Calculated properties

According to DFT (r2SCAN), Zn3Pt2Ca2 (C2/m, monoclinic) has a CIELAB lightness L* of 82, an a* (CIELAB colour) of 1, a CIELAB yellow-blue coordinate b* of 15 and a C* value in CIELAB color space of 15.